Calculated properties

We ran DFT-r2SCAN on Zr₃Ir₂PdAl₃ (space group #189) and found that its colour parameter L* is 80, its CIE 1976 a* coordinate is -4, its b* value is 4 and its colour coordinate C* (CIELAB) is 6.
We ran r²SCAN+rVV10 on Ba₃Pd₂Bi₃ (space group #63) and found that its colour parameter L* is 67, its CIE 1976 a* coordinate is -3, its b* value is -6 and its colour coordinate C* (CIELAB) is 7.
When AgSb₄ (space group #14) is calculated with r²SCAN+rVV10, the colour parameter L* is 76, the CIE 1976 a* coordinate is -1, the b* value is 0.00 and the colour coordinate C* (CIELAB) is 1.
When Cu3Pd3Se8 (space group R-3m) is calculated with DFT-r2SCAN, the colour parameter L* is 80, the CIE 1976 a* coordinate is -3, the b* value is 2 and the colour coordinate C* (CIELAB) is 4.
When La₂Rh₄ZnGe₃ (space group #115) is calculated with DFT-r2SCAN, the colour parameter L* is 76, the CIE 1976 a* coordinate is 0.00, the b* value is 2 and the colour coordinate C* (CIELAB) is 2.
When Ca₃LaSi₈ (space group #115) is calculated with DFT-r2SCAN, the colour parameter L* is 75, the CIE 1976 a* coordinate is 3, the b* value is 4 and the colour coordinate C* (CIELAB) is 5.
When CeCrGe₃ (space group #194) is calculated with DFT-r2SCAN, the colour parameter L* is 78, the CIE 1976 a* coordinate is 2, the b* value is 2 and the colour coordinate C* (CIELAB) is 2.
We ran DFT-r2SCAN on MnNiCu₂ (space group #123) and found that its colour parameter L* is 82, its CIE 1976 a* coordinate is 0.00, its b* value is 0.00 and its colour coordinate C* (CIELAB) is 0.00.
When LaYRu₂Si₂ (space group #99) is calculated with DFT-r2SCAN, the colour parameter L* is 74, the CIE 1976 a* coordinate is -2, the b* value is 4 and the colour coordinate C* (CIELAB) is 5.
We ran DFT-r2SCAN on CoNi₃Si₈ (space group #221) and found that its colour parameter L* is 69, its CIE 1976 a* coordinate is -1, its b* value is -8 and its colour coordinate C* (CIELAB) is 9.
We ran DFT-r2SCAN on YBi₂WO₈ (space group #65) and found that its colour parameter L* is 55, its CIE 1976 a* coordinate is -2, its b* value is -2 and its colour coordinate C* (CIELAB) is 3.
We ran DFT-r2SCAN on SrAg₂BSe₄ (space group #23) and found that its colour parameter L* is 45, its CIE 1976 a* coordinate is 3, its b* value is -16 and its colour coordinate C* (CIELAB) is 16.
When Y3BiSe2 (space group P-3m1) is calculated with r²SCAN+rVV10, the colour parameter L* is 61, the CIE 1976 a* coordinate is 6, the b* value is 5 and the colour coordinate C* (CIELAB) is 8.
We ran DFT-r2SCAN on MgNi₁₀P₃ (space group #225) and found that its colour parameter L* is 77, its CIE 1976 a* coordinate is 6, its b* value is 3 and its colour coordinate C* (CIELAB) is 7.
When AgGaAl₄ (space group #11) is calculated with DFT-r2SCAN, the colour parameter L* is 93, the CIE 1976 a* coordinate is 1, the b* value is 0.00 and the colour coordinate C* (CIELAB) is 1.
When Zr₆AlN (space group #148) is calculated with DFT-r2SCAN, the colour parameter L* is 77, the CIE 1976 a* coordinate is 2, the b* value is 2 and the colour coordinate C* (CIELAB) is 2.
When SnBi (space group #69) is calculated with r²SCAN+rVV10, the colour parameter L* is 89, the CIE 1976 a* coordinate is 4, the b* value is 1 and the colour coordinate C* (CIELAB) is 4.
When NbAs (space group #63) is calculated with DFT-r2SCAN, the colour parameter L* is 77, the CIE 1976 a* coordinate is 0.00, the b* value is 4 and the colour coordinate C* (CIELAB) is 4.
When Hf₅Rh₃ (space group #123) is calculated with DFT-r2SCAN, the colour parameter L* is 78, the CIE 1976 a* coordinate is -1, the b* value is 7 and the colour coordinate C* (CIELAB) is 7.
We ran DFT-r2SCAN on Eu2NH (space group R-3m) and found that its colour parameter L* is 45, its CIE 1976 a* coordinate is -3, its b* value is -13 and its colour coordinate C* (CIELAB) is 13.
We ran r²SCAN+rVV10 on PbTe₃ (space group #229) and found that its colour parameter L* is 88, its CIE 1976 a* coordinate is -6, its b* value is -4 and its colour coordinate C* (CIELAB) is 7.
We ran DFT-r2SCAN on Sr₅Cu₄ (space group #193) and found that its colour parameter L* is 80, its CIE 1976 a* coordinate is 7, its b* value is 15 and its colour coordinate C* (CIELAB) is 17.
We ran DFT-r2SCAN on PtCu₂Al₆ (space group #71) and found that its colour parameter L* is 76, its CIE 1976 a* coordinate is 27, its b* value is 14 and its colour coordinate C* (CIELAB) is 30.
We ran DFT-r2SCAN on Y₃Au₄Si₄ (space group #71) and found that its colour parameter L* is 76, its CIE 1976 a* coordinate is -1, its b* value is 0.00 and its colour coordinate C* (CIELAB) is 1.